Within optB88-vdW, the point defect Pb_Al in Al2C (P63/mmc, #194) (1 out of 36) is found to have a density of states within about 0.4 eV of the Fermi level of 0.119 states/eV per atom.

Within DFT-PBEsol, the point defect v_Sr^{×} (next to 6 Au, 3 Ga and 3 Mg) in Sr3Mg2Au4Ga2 (P-3m1, #164) (cell size N_atoms = 44) is found to have a density of states within about 0.4 eV of the Fermi level of 0.486 states/eV per atom.